Relaxed structures from a DFT study of TaBr adsorbed on Al-terminated Al3Ta(110) precovered with 17.9 Ta per nm²

They can include metastable forms and reference structures, such as a clean host or a free molecule. Learned potentials proposed many of the starting structures, and made any amorphous part.

A slab (Al66BrTa44), relaxed in rev-vdW-DF2 with the first 48 atoms held:
111
Lattice="10.8783 0 0 -2.7196 12.8247 0 0 0 27.5" pbc="T T F"
Al 1.36 2.138 6
Al 4.079 2.138 6
Al 6.799 2.138 6
Al 9.518 2.138 6
Al -1.36 6.412 6
Al 1.36 6.412 6
Al 4.079 6.412 6
Al 6.799 6.412 6
Al -1.36 10.687 6
Al 1.36 10.687 6
Al 4.079 10.687 6
Al 6.799 10.687 6
Al 0 0 7.36
Ta 2.72 0 7.36
Al 5.439 0 7.36
Ta 8.159 0 7.36
Ta 0 4.275 7.36
Al 2.72 4.275 7.36
Ta 5.439 4.275 7.36
Al 8.159 4.275 7.36
Al 0 8.55 7.36
Ta 2.72 8.55 7.36
Al 5.439 8.55 7.36
Ta 8.159 8.55 7.36
Al 1.36 2.138 8.72
Al 4.079 2.138 8.72
Al 6.799 2.138 8.72
Al 9.518 2.138 8.72
Al -1.36 6.412 8.72
Al 1.36 6.412 8.72
Al 4.079 6.412 8.72
Al 6.799 6.412 8.72
Al -1.36 10.687 8.72
Al 1.36 10.687 8.72
Al 4.079 10.687 8.72
Al 6.799 10.687 8.72
Ta 0 0 10.079
Al 2.72 0 10.079
Ta 5.439 0 10.079
Al 8.159 0 10.079
Al 0 4.275 10.079
Ta 2.72 4.275 10.079
Al 5.439 4.275 10.079
Ta 8.159 4.275 10.079
Ta 0 8.55 10.079
Al 2.72 8.55 10.079
Ta 5.439 8.55 10.079
Al 8.159 8.55 10.079
Al 4.069 2.126 11.444
Al 1.361 6.424 11.438
Al 4.081 6.417 11.423
Al -1.361 10.675 11.439
Al 1.359 10.688 11.442
Al 6.804 10.688 11.45
Al 1.364 2.139 11.53
Al 6.807 2.13 11.453
Al 9.534 2.145 11.456
Al -1.356 6.413 11.455
Al 6.805 6.41 11.463
Al 4.085 10.701 11.453
Al 0.018 0.03 12.768
Al 5.437 0.006 12.799
Ta 8.179 0.016 12.835
Ta 0.023 4.311 12.79
Al 2.728 4.275 12.768
Ta 5.44 4.263 12.763
Al 8.176 4.271 12.783
Al 0.002 8.55 12.784
Al 5.442 8.549 12.771
Ta 8.154 8.521 12.828
Ta 2.726 8.573 12.775
Ta -0.007 12.781 12.791
Al 4.083 6.446 14.143
Al 3.96 2.118 14.16
Al 6.795 2.107 14.218
Al 9.602 2.154 14.195
Al 9.476 6.434 14.215
Al 1.371 6.483 14.189
Al -1.439 10.604 14.183
Al 6.741 10.626 14.199
Al 1.366 10.653 14.178
Al 4.064 10.738 14.222
Al 6.768 6.408 14.285
Al 1.342 2.106 15.186
Ta 8.037 12.687 15.439
Ta 5.448 0.022 15.528
Ta 8.146 4.216 15.491
Ta 2.722 4.412 15.458
Ta -0.076 8.55 15.518
Ta 5.373 8.601 15.455
Ta 5.402 4.202 15.584
Ta 0.008 4.457 15.609
Ta -0.056 12.558 15.619
Ta 2.67 8.586 15.653
Ta 8.092 0.071 15.786
Ta 8.078 8.477 15.809
Ta 3.677 2.032 16.922
Ta 9.856 2.099 16.957
Ta 4.222 6.614 16.972
Ta 6.771 2.407 17.108
Ta -1.252 6.494 17.102
Ta -1.381 10.506 17.145
Ta 4.084 10.629 17.063
Ta 1.395 10.716 17.078
Ta 6.832 10.794 17.07
Ta 6.901 5.986 17.188
Ta 1.495 6.369 17.158
Ta 1.266 0.659 17.739
Ta 1.354 3.418 17.792
Ta 4.222 4.318 18.106
Br 6.621 4.135 19.349

A slab (Al66BrTa44), relaxed in rev-vdW-DF2 with the first 48 atoms held:
111
Lattice="10.8783 0 0 -2.7196 12.8247 0 0 0 27.5" pbc="T T F"
Al 1.36 2.138 6
Al 4.079 2.138 6
Al 6.799 2.138 6
Al 9.518 2.138 6
Al -1.36 6.412 6
Al 1.36 6.412 6
Al 4.079 6.412 6
Al 6.799 6.412 6
Al -1.36 10.687 6
Al 1.36 10.687 6
Al 4.079 10.687 6
Al 6.799 10.687 6
Al 0 0 7.36
Ta 2.72 0 7.36
Al 5.439 0 7.36
Ta 8.159 0 7.36
Ta 0 4.275 7.36
Al 2.72 4.275 7.36
Ta 5.439 4.275 7.36
Al 8.159 4.275 7.36
Al 0 8.55 7.36
Ta 2.72 8.55 7.36
Al 5.439 8.55 7.36
Ta 8.159 8.55 7.36
Al 1.36 2.138 8.72
Al 4.079 2.138 8.72
Al 6.799 2.138 8.72
Al 9.518 2.138 8.72
Al -1.36 6.412 8.72
Al 1.36 6.412 8.72
Al 4.079 6.412 8.72
Al 6.799 6.412 8.72
Al -1.36 10.687 8.72
Al 1.36 10.687 8.72
Al 4.079 10.687 8.72
Al 6.799 10.687 8.72
Ta 0 0 10.079
Al 2.72 0 10.079
Ta 5.439 0 10.079
Al 8.159 0 10.079
Al 0 4.275 10.079
Ta 2.72 4.275 10.079
Al 5.439 4.275 10.079
Ta 8.159 4.275 10.079
Ta 0 8.55 10.079
Al 2.72 8.55 10.079
Ta 5.439 8.55 10.079
Al 8.159 8.55 10.079
Al 1.358 6.422 11.422
Al 4.078 6.411 11.434
Al 9.517 6.412 11.443
Al -1.36 10.682 11.438
Al 1.359 10.685 11.443
Al 6.801 10.687 11.449
Al 1.359 2.135 11.538
Al 4.067 2.134 11.454
Al 6.8 2.141 11.451
Al 9.531 2.143 11.462
Al 6.798 6.405 11.453
Al 4.085 10.69 11.452
Al 0.017 0.01 12.786
Al 5.439 0.005 12.762
Ta 8.172 0.011 12.835
Ta -0.001 4.319 12.77
Al 2.699 4.255 12.782
Ta 5.423 4.271 12.8
Al 8.164 4.261 12.805
Ta 8.153 8.533 12.786
Al -0.001 8.56 12.771
Ta 2.729 8.556 12.775
Al 5.442 8.551 12.784
Ta 0.003 12.787 12.805
Al 1.364 6.477 14.145
Al 3.981 2.132 14.187
Al 6.814 2.152 14.206
Al 9.633 2.156 14.208
Al 6.799 6.392 14.23
Al 4.117 6.451 14.164
Al 9.484 6.452 14.182
Al -1.385 10.632 14.188
Al 1.403 10.638 14.199
Al 6.768 10.641 14.2
Al 4.101 10.676 14.22
Al 1.385 2.128 15.216
Ta 5.486 0.025 15.451
Ta 8.132 4.229 15.549
Ta 2.734 4.464 15.48
Ta 5.446 8.526 15.506
Ta -0.02 8.551 15.498
Ta 8.123 12.679 15.484
Ta -0.02 4.473 15.58
Ta 8.16 0.086 15.725
Ta 5.468 4.237 15.687
Ta 2.748 8.505 15.661
Ta 8.119 8.524 15.688
Ta 0.047 12.61 15.656
Ta 9.942 2.108 16.957
Ta 3.735 2.25 16.97
Ta 6.743 10.645 17.05
Ta 6.718 2.153 17.073
Ta 6.841 6.321 17.076
Ta -1.344 6.449 17.074
Ta 4.092 6.395 17.058
Ta 1.362 6.574 17.13
Ta 1.294 10.481 17.128
Ta -1.489 10.645 17.141
Ta 3.971 10.783 17.057
Ta 1.313 3.566 17.749
Ta 1.478 0.824 17.817
Ta 4.749 0.047 18.026
Br -0.158 11.55 19.472

A slab (Al66BrTa44), relaxed in rev-vdW-DF2 with the first 48 atoms held:
111
Lattice="10.8783 0 0 -2.7196 12.8247 0 0 0 27.5" pbc="T T F"
Al 1.36 2.138 6
Al 4.079 2.138 6
Al 6.799 2.138 6
Al 9.518 2.138 6
Al -1.36 6.412 6
Al 1.36 6.412 6
Al 4.079 6.412 6
Al 6.799 6.412 6
Al -1.36 10.687 6
Al 1.36 10.687 6
Al 4.079 10.687 6
Al 6.799 10.687 6
Al 0 0 7.36
Ta 2.72 0 7.36
Al 5.439 0 7.36
Ta 8.159 0 7.36
Ta 0 4.275 7.36
Al 2.72 4.275 7.36
Ta 5.439 4.275 7.36
Al 8.159 4.275 7.36
Al 0 8.55 7.36
Ta 2.72 8.55 7.36
Al 5.439 8.55 7.36
Ta 8.159 8.55 7.36
Al 1.36 2.138 8.72
Al 4.079 2.138 8.72
Al 6.799 2.138 8.72
Al 9.518 2.138 8.72
Al -1.36 6.412 8.72
Al 1.36 6.412 8.72
Al 4.079 6.412 8.72
Al 6.799 6.412 8.72
Al -1.36 10.687 8.72
Al 1.36 10.687 8.72
Al 4.079 10.687 8.72
Al 6.799 10.687 8.72
Ta 0 0 10.079
Al 2.72 0 10.079
Ta 5.439 0 10.079
Al 8.159 0 10.079
Al 0 4.275 10.079
Ta 2.72 4.275 10.079
Al 5.439 4.275 10.079
Ta 8.159 4.275 10.079
Ta 0 8.55 10.079
Al 2.72 8.55 10.079
Ta 5.439 8.55 10.079
Al 8.159 8.55 10.079
Al -1.359 6.41 11.441
Al 1.36 6.42 11.432
Al 4.074 6.411 11.436
Al 6.795 6.402 11.443
Al -1.362 10.678 11.438
Al 6.799 10.691 11.438
Al 1.357 2.137 11.528
Al 4.068 2.126 11.457
Al 6.799 2.136 11.457
Al 9.531 2.143 11.463
Al 1.359 10.688 11.456
Al 4.08 10.696 11.462
Al 0.006 0.015 12.781
Al 5.436 0.004 12.795
Ta 8.173 0.009 12.825
Al 2.701 4.24 12.761
Ta 0.003 4.315 12.79
Ta 5.421 4.261 12.812
Al 8.162 4.256 12.789
Ta 8.151 8.532 12.773
Al -0.003 8.55 12.777
Ta 2.724 8.57 12.803
Al 5.434 8.557 12.758
Ta -0.01 12.792 12.793
Al 4.02 2.122 14.204
Al 6.823 2.148 14.219
Al 9.638 2.138 14.222
Al 6.809 6.379 14.191
Al 9.498 6.447 14.174
Al 1.41 6.481 14.162
Al 4.118 6.459 14.165
Al -1.358 10.623 14.19
Al 1.41 10.661 14.221
Al 6.787 10.655 14.175
Al 4.11 10.698 14.262
Al 1.372 2.16 15.207
Ta 2.81 4.419 15.428
Ta 5.471 8.474 15.434
Ta 5.506 0.049 15.502
Ta 8.138 4.265 15.499
Ta 0.044 8.53 15.506
Ta 8.176 12.669 15.476
Ta 0.029 4.517 15.613
Ta 8.18 8.54 15.648
Ta 0.047 12.67 15.596
Ta 5.482 4.26 15.718
Ta 2.76 8.575 15.736
Ta 8.197 0.041 15.76
Ta 3.793 2.199 16.953
Ta 9.933 2.275 17.026
Ta 6.779 6.492 17.036
Ta 6.565 10.386 17.036
Ta 6.817 2.156 17.059
Ta 4.014 6.31 17.072
Ta 9.452 6.386 17.068
Ta 1.357 6.575 17.141
Ta 1.214 10.569 17.083
Ta 3.903 10.884 17.084
Ta -1.555 10.785 17.164
Ta 1.476 3.634 17.732
Ta 1.442 0.838 17.797
Ta 7.059 12.681 18.156
Br 8.312 2.006 19.309

A slab (Al66BrTa44), relaxed in rev-vdW-DF2 with the first 48 atoms held:
111
Lattice="10.8783 0 0 -2.7196 12.8247 0 0 0 27.5" pbc="T T F"
Al 1.36 2.138 6
Al 4.079 2.138 6
Al 6.799 2.138 6
Al 9.518 2.138 6
Al -1.36 6.412 6
Al 1.36 6.412 6
Al 4.079 6.412 6
Al 6.799 6.412 6
Al -1.36 10.687 6
Al 1.36 10.687 6
Al 4.079 10.687 6
Al 6.799 10.687 6
Al 0 0 7.36
Ta 2.72 0 7.36
Al 5.439 0 7.36
Ta 8.159 0 7.36
Ta 0 4.275 7.36
Al 2.72 4.275 7.36
Ta 5.439 4.275 7.36
Al 8.159 4.275 7.36
Al 0 8.55 7.36
Ta 2.72 8.55 7.36
Al 5.439 8.55 7.36
Ta 8.159 8.55 7.36
Al 1.36 2.138 8.72
Al 4.079 2.138 8.72
Al 6.799 2.138 8.72
Al 9.518 2.138 8.72
Al -1.36 6.412 8.72
Al 1.36 6.412 8.72
Al 4.079 6.412 8.72
Al 6.799 6.412 8.72
Al -1.36 10.687 8.72
Al 1.36 10.687 8.72
Al 4.079 10.687 8.72
Al 6.799 10.687 8.72
Ta 0 0 10.079
Al 2.72 0 10.079
Ta 5.439 0 10.079
Al 8.159 0 10.079
Al 0 4.275 10.079
Ta 2.72 4.275 10.079
Al 5.439 4.275 10.079
Ta 8.159 4.275 10.079
Ta 0 8.55 10.079
Al 2.72 8.55 10.079
Ta 5.439 8.55 10.079
Al 8.159 8.55 10.079
Al -1.359 6.416 11.44
Al 1.362 6.422 11.432
Al 4.079 6.413 11.445
Al -1.358 10.678 11.421
Al 1.363 10.687 11.445
Al 6.799 10.689 11.438
Al 1.36 2.138 11.53
Al 4.07 2.128 11.456
Al 6.798 2.134 11.462
Al 9.528 2.141 11.452
Al 6.795 6.408 11.453
Al 4.081 10.695 11.46
Al 0.017 0.015 12.773
Al 5.434 0.011 12.815
Ta 8.173 0.008 12.821
Ta 0.005 4.315 12.778
Al 2.708 4.261 12.772
Ta 5.427 4.263 12.816
Al 8.164 4.273 12.789
Al 0.003 8.546 12.77
Ta 8.149 8.542 12.78
Ta 2.728 8.562 12.793
Al 5.439 8.552 12.786
Ta -0.003 12.785 12.773
Al -1.362 10.62 14.141
Al 3.997 2.118 14.193
Al 6.809 2.133 14.245
Al 9.622 2.144 14.172
Al 6.79 6.419 14.227
Al 1.377 6.472 14.176
Al 4.107 6.453 14.188
Al 9.483 6.457 14.188
Al 1.416 10.633 14.186
Al 6.763 10.648 14.175
Al 4.085 10.691 14.246
Al 1.38 2.12 15.153
Ta 8.135 4.268 15.518
Ta 2.743 4.425 15.456
Ta 0.022 8.568 15.493
Ta 5.431 8.554 15.51
Ta 8.167 12.636 15.463
Ta 5.502 0.042 15.567
Ta -0.025 4.464 15.603
Ta 0.054 12.601 15.575
Ta 8.137 0.037 15.724
Ta 5.429 4.222 15.682
Ta 2.753 8.518 15.727
Ta 8.123 8.592 15.666
Ta 9.938 2.014 16.907
Ta 3.729 2.167 16.934
Ta 6.891 2.246 17.137
Ta 6.834 6.331 17.067
Ta 4.074 6.395 17.059
Ta -1.378 6.615 17.089
Ta -1.347 10.546 17.133
Ta 1.371 10.621 17.084
Ta 4.058 10.731 17.074
Ta 6.82 10.726 17.061
Ta 1.367 6.412 17.157
Ta 1.479 0.706 17.736
Ta 1.331 3.452 17.775
Ta 9.179 4.184 18.121
Br 7.134 3.352 19.596

A slab (Al66BrTa44), relaxed in rev-vdW-DF2 with the first 48 atoms held:
111
Lattice="10.8783 0 0 -2.7196 12.8247 0 0 0 27.5" pbc="T T F"
Al 1.36 2.138 6
Al 4.079 2.138 6
Al 6.799 2.138 6
Al 9.518 2.138 6
Al -1.36 6.412 6
Al 1.36 6.412 6
Al 4.079 6.412 6
Al 6.799 6.412 6
Al -1.36 10.687 6
Al 1.36 10.687 6
Al 4.079 10.687 6
Al 6.799 10.687 6
Al 0 0 7.36
Ta 2.72 0 7.36
Al 5.439 0 7.36
Ta 8.159 0 7.36
Ta 0 4.275 7.36
Al 2.72 4.275 7.36
Ta 5.439 4.275 7.36
Al 8.159 4.275 7.36
Al 0 8.55 7.36
Ta 2.72 8.55 7.36
Al 5.439 8.55 7.36
Ta 8.159 8.55 7.36
Al 1.36 2.138 8.72
Al 4.079 2.138 8.72
Al 6.799 2.138 8.72
Al 9.518 2.138 8.72
Al -1.36 6.412 8.72
Al 1.36 6.412 8.72
Al 4.079 6.412 8.72
Al 6.799 6.412 8.72
Al -1.36 10.687 8.72
Al 1.36 10.687 8.72
Al 4.079 10.687 8.72
Al 6.799 10.687 8.72
Ta 0 0 10.079
Al 2.72 0 10.079
Ta 5.439 0 10.079
Al 8.159 0 10.079
Al 0 4.275 10.079
Ta 2.72 4.275 10.079
Al 5.439 4.275 10.079
Ta 8.159 4.275 10.079
Ta 0 8.55 10.079
Al 2.72 8.55 10.079
Ta 5.439 8.55 10.079
Al 8.159 8.55 10.079
Al -1.361 6.412 11.44
Al 1.359 6.419 11.436
Al 4.076 6.412 11.45
Al -1.359 10.679 11.42
Al 1.361 10.688 11.443
Al 6.798 10.689 11.435
Al 1.361 2.138 11.53
Al 4.069 2.132 11.458
Al 6.797 2.139 11.458
Al 9.53 2.144 11.457
Al 6.793 6.408 11.453
Al 4.08 10.694 11.455
Al 0.017 0.021 12.771
Al 5.433 0.015 12.808
Ta 8.171 0.007 12.806
Ta 0.003 4.31 12.796
Al 2.705 4.264 12.776
Ta 5.422 4.267 12.839
Al 8.159 4.269 12.791
Al -0.003 8.545 12.765
Al 5.434 8.544 12.784
Ta 8.148 8.54 12.775
Ta 2.721 8.566 12.792
Ta -0.001 12.784 12.766
Al -1.377 10.62 14.141
Al 3.978 2.124 14.199
Al 6.799 2.138 14.224
Al 9.601 2.154 14.191
Al 6.771 6.415 14.224
Al 1.375 6.47 14.177
Al 4.102 6.45 14.203
Al 9.483 6.456 14.187
Al 1.403 10.646 14.18
Al 6.761 10.643 14.167
Al 4.07 10.697 14.231
Al 1.343 2.136 15.147
Ta 8.113 4.284 15.515
Ta 2.737 4.413 15.463
Ta 0.018 8.569 15.485
Ta 5.416 8.568 15.509
Ta 8.144 12.642 15.457
Ta 5.474 0.051 15.554
Ta -0.042 4.482 15.647
Ta 0.026 12.604 15.567
Ta 2.745 8.539 15.711
Ta 8.108 8.543 15.65
Ta 5.412 12.815 15.688
Ta 5.424 4.184 15.751
Ta 9.902 1.98 16.945
Ta 3.678 2.156 16.941
Ta 7.008 2.199 17.067
Ta 1.396 6.433 17.147
Ta 4.078 6.416 17.066
Ta 6.772 6.421 17.07
Ta -1.346 10.536 17.114
Ta 1.376 10.655 17.075
Ta 4.047 10.748 17.068
Ta 6.853 10.73 17.055
Ta -1.288 6.725 17.164
Ta 1.444 0.7 17.74
Ta 1.286 3.443 17.777
Ta 9.11 4.276 18.051
Br 7.947 6.299 19.524
